| Crystal | Symmetry | System | Theory | Result |
|---|---|---|---|---|
| IrSr2Ge | R3m | - | HSE06 | density of states within about 0.2 eV of the Fermi level 0.595 states/eV per atom; shear modulus (Hill average) 9.77 GPa; Young's modulus (Hill average) 26.02 GPa; elastic constant C11 78.43 GPa; elastic constant C12 33.78 GPa; elastic constant C13 5.49 GPa |
| MoWP2Sb2 | Cm | (001) biaxial strain, ε = +2.4% | SCAN | density of states within about 0.2 eV of the Fermi level 0.214 states/eV per atom |
| PdV2Ta6 | Immm | - | r2SCAN | density of states within about 0.2 eV of the Fermi level 0.832 states/eV per atom |
| IrHf2Ge2 | P4/mbm | - | r2SCAN | density of states within about 0.2 eV of the Fermi level 0.414 states/eV per atom |
| Pd4NbTa | Cmmm | (001) biaxial strain, ε = +1% | PBEsol | density of states within about 0.2 eV of the Fermi level 0.631 states/eV per atom; energy relative to the unstrained cell 4.272 meV/atom; mean in-plane stress, positive in tension 4.249 GPa |
| Cu3Au-type Pt3V | - | - | vdW-DF-C09 | density of states within about 0.2 eV of the Fermi level 1.079 states/eV per atom; mean Fermi velocity 2.494 10⁵ m/s; spin polarisation near the Fermi level 74.44 %; shear modulus (Hill average) 124.9 GPa; Young's modulus (Hill average) 327.2 GPa; elastic constant C11 395.9 GPa |
| Al2RuRh4Cr | P4/mmm | - | BEEF-vdW | density of states within about 0.2 eV of the Fermi level 0.718 states/eV per atom; spin polarisation near the Fermi level -16.29 %; largest spin moment on one atom 2.268 μB |
| Pt2VS6 | P-3m1 | under 8 GPa | LDA | density of states within about 0.2 eV of the Fermi level 0.341 states/eV per atom; spin polarisation near the Fermi level 43.46 %; largest spin moment on one atom 1.098 μB; magnetocrystalline anisotropy (positive for an easy axis) 0.018 meV/atom; magnetocrystalline anisotropy per volume (positive for an easy axis) 0.178 MJ/m³; orbital moment of the most magnetic element -0.025 μB |
| VHf2S2Se4 | P-3m1 | uniaxial strain ε = -0.8% along [0001] | r2SCAN+rVV10 | density of states within about 0.2 eV of the Fermi level 0.244 states/eV per atom; spin polarisation near the Fermi level 76.72 %; largest spin moment on one atom 1.433 μB; energy relative to the unstrained cell 0.178 meV/atom; uniaxial stress, positive in tension -0.287 GPa |
| NiPt5Ge3 | Amm2 | under 3 GPa | r2SCAN | density of states within about 0.2 eV of the Fermi level 0.257 states/eV per atom |
| Ga3ZnNi4La2 | P-4m2 | uniaxial ε_[110] = +2.4%, ε⊥ = 0 | PBEsol | density of states within about 0.2 eV of the Fermi level 0.792 states/eV per atom; uniaxial stress, positive in tension 2.550 GPa |
| NiPt4Fe5 | Pmmm | - | HSE06 | density of states within about 0.2 eV of the Fermi level 0.405 states/eV per atom; spin polarisation near the Fermi level -53.36 %; largest spin moment on one atom 3.460 μB |
| La4O3 | I4/mmm | (001) biaxial strain, ε = -1% | HSE06 | density of states within about 0.2 eV of the Fermi level 0.432 states/eV per atom |
| AlPd7 | I4/mmm | same cell size and shape as Ag7Al | LDA | density of states within about 0.2 eV of the Fermi level 1.350 states/eV per atom |
| Co6Ta2B | Fm-3m | magnetic ordering: ferromagnetic | PBEsol | density of states within about 0.2 eV of the Fermi level 0.653 states/eV per atom; spin polarisation near the Fermi level -30.24 %; largest spin moment on one atom 0.169 μB |
| niobium gallium carbide | R3m | - | HSE06 | density of states within about 0.2 eV of the Fermi level 0.324 states/eV per atom; mean Fermi velocity 5.868 10⁵ m/s |